At the DFT (r2SCAN) level, tetragonal LiCaBN2 [I-4m2, tetragonal] shows an electron effective mass m* of 0.54 mₑ.